Computed values

1. Ruddlesden-Popper Sr4Ti3O10 with 1 Pb for Sr in 2 formula units, stress-free, space group P1, the ideal Ruddlesden-Popper cell's axes a ≤ b, single domain at 0 K and fixed strain: DFT-LDA (remark: the same calculation in r2SCAN+rVV10 missed its lab check; functionals disagree over twofold along one direction; the cell is polar, so this may be a frozen ferroelectric's response) average static dielectric constant 151, static dielectric constant along a 224, b-axis static k value 177, c-axis static κ 52.1
2. t-phase Hf0.5Zr0.5O2 (P42/nmc) doped with 6.25% Al (cation-site basis) and 3.12% H (anion-site basis), unstressed, disorder represented by a single Hf15Zr15Al2O62H2 quasirandom cell: HSE (remark: the same calculation in r2SCAN+rVV10 missed its lab check; the tetragonal cell is distorted, and is tetragonal only on average; the cell is held, and may deform if free; linear only in small fields; functionals disagree widely) ⟨ε^S⟩, static relative permittivity 25.9, smallest principal value of εr^S (static) 17.7, middle eigenvalue of the static dielectric tensor at fixed strain 23.2, largest principal static εr at constant strain 36.8
3. monoclinic P21/c phase of Hf0.5Zr0.5O2 with 3.12 cat.% Sr, a compensating O-vacancy site fraction of 1.56% and an uncompensated one of 3.12%, unstressed, disorder represented by a single Zr16Hf15SrO61 quasirandom cell: DFT-LDA (remark: not checked against measurements) ⟨ε^S⟩, static relative permittivity 19.6, mean electronic dielectric constant 6.06, smallest principal value of εr^S (static) 16.0, middle eigenvalue of the static dielectric tensor at fixed strain 20.0, largest principal static εr at constant strain 22.9
4. Sr,Nb-codoped polar orthorhombic Hf0.5Zr0.5O2 (Pca2₁) with 6.25% Sr and 12.5% Nb on the cation sites, unstressed, disorder represented by a single Hf13Zr13Nb4Sr2O64 quasirandom cell: r²SCAN ⟨ε^S⟩, static relative permittivity 29.1, static k value along the long a-axis at fixed strain 22.7, strain-clamped static dielectric constant εbb 33.4, static dielectric constant along the polar c axis at fixed strain 31.1